When Co segregated to the Σ11 (113)[1-10] symmetric tilt GB in face-centred cubic Cu (dopant on Cu site, 4.72 dopant atoms/nm²) is calculated with r²SCAN (remark: the solute's site lies off the boundary plane), the minimum Co-Cu distance is 2.49 Å, the QTAIM (Bader) atomic charge of the Co solute is 0.18 e, the extra boundary-normal displacement of the grains compared with the clean boundary (positive = expansion) is 0.01 Å and the Co impurity moment is 1.85 Bohr magnetons.